Simulation summary

With r2SCAN meta-GGA, we obtain for FeCoNi2 [I4/mmm] (biaxial ε_∥ = +2.4%, (001) plane) a net magnetization of 1.51 μB per atom.
Calculations on O'3-NaNiO2 [C2/m] (-0.75% biaxial strain in the (001) plane) with LDA+U yield a net magnetization of 0.25 μB per atom.
Calculations on Cs2NpCl6 [Fm-3m] with MS-PBEl yield a net magnetization of 0.33 μB per atom.
Calculations on CrBrI2 [Cmcm] with rVV10 (remark: not the ground state) yield a net magnetization of 0.75 μB per atom.
Calculations on Mo3VS8 [P-6m2] (-1.5% biaxial strain in the (0001) plane) with DFT (PBEsol) yield a net magnetization of 0.04 μB per atom.
With r2SCAN meta-GGA, we obtain for BiNi2GaO6 [R3] (biaxial ε_∥ = -2.4%, (11-20) plane) a net magnetization of 0.20 μB per atom.
Calculations on La2ScFeO6 [P-6m2] with HSEsol yield a net magnetization of 0.50 μB per atom.
Calculations on Ba2MoWO6 [Fm-3m] with MS2 (remark: doubtful: the cell isn't fully relaxed) yield a net magnetization of 0.18 μB per atom.
Calculations on TiNiCo2 [P4/mmm] (at a pressure of 7.5 GPa) with rMS-RPBEl yield a net magnetization of 0.45 μB per atom.
With PBEsol+U, we obtain for U3ReO12 [Im-3m] a net magnetization of 0.06 μB per atom.
With DFT (PBEsol), we obtain for CoCu2Al3 [P4/mmm] a net magnetization of 0.07 μB per atom.
Calculations on ordered CoPdGe0.5Si0.5 [P4mm] with DFT-LDA yield a net magnetization of 0.00 μB per atom.
With r2SCAN meta-GGA, we obtain for ScV3CoO8 [Cc] a net magnetization of 0.08 μB per atom.
Calculations on FeCo3B4 [Pm] (-0.75% [010] uniaxial strain) with DFT (PBEsol) yield a net magnetization of 0.11 μB per atom.
With DFT-LDA, we obtain for TiMn2 [Fd-3m] (AFM ↑↑↓↓) a net magnetization of 0.00 μB per atom.
With DFT (PBEsol), we obtain for Fe3Co4Ni5 [Pmm2] (biaxial ε_∥ = +1.5%, (001) plane) a net magnetization of 1.44 μB per atom.
With r2SCAN meta-GGA, we obtain for SrMnO3 [R-3c] (ferromagnetic order) a net magnetization of 0.60 μB per atom.
With DFT-LDA, we obtain for RhCo3P [Pm-3m] a net magnetization of 0.97 μB per atom.
With r2SCAN meta-GGA, we obtain for NbCu3 [Pm-3m] (at the lattice parameters of NbRu3) (remark: doubtful) a net magnetization of 0.62 μB per atom.
With r2SCAN meta-GGA, we obtain for Mn4Co5 [I4/mmm] (+3.6% [100] uniaxial strain) a net magnetization of 2.55 μB per atom.
Calculations on VCrMnGe [F-43m] with SOGGA (remark: doubtful) yield a net magnetization of 0.48 μB per atom.
Calculations on MnFe3Ni12 [P4/mmm] (+0.5% [110] uniaxial strain) with DFT (PBEsol) yield a net magnetization of 1.21 μB per atom.
Calculations on CoIrAl [F-43m] with DFT (PBEsol) yield a net magnetization of 0.71 μB per atom.
With MGGAC, we obtain for MnHgF2 [C2/m] a net magnetization of 0.00 μB per atom.
With MS1, we obtain for Co4NiCu3 [R-3m] (at 7.5 GPa) a net magnetization of 0.91 μB per atom.
With HSE06 hybrid DFT, we obtain for Y2TiAu6 [P6/mmm] a net magnetization of 0.19 μB per atom.
Calculations on NiGa2S4 [C2/m] (biaxial ε_∥ = -4.5%, (001) plane) with rev-vdW-DF2 yield a net magnetization of 0.00 μB per atom.
With TM, we obtain for PtPd3Ni4 [I4/mmm] (biaxial ε_∥ = +1.5%, (001) plane) a net magnetization of 0.56 μB per atom.
With vdW-DF2, we obtain for MoAu4Ni3 [I4/mmm] (at a pressure of 6 GPa) a net magnetization of 0.01 μB per atom.
Calculations on U2RhTl8 [P4/mmm] with PBEsol+SOC yield a net magnetization of 0.36 μB per atom.
Calculations on TaNbVWTe8 [Cm] with HSE06 hybrid DFT yield a net magnetization of 0.11 μB per atom.
With DFT (PBEsol), we obtain for Co2Ge [Pnma] (-0.8% [010] uniaxial strain) a net magnetization of 0.29 μB per atom.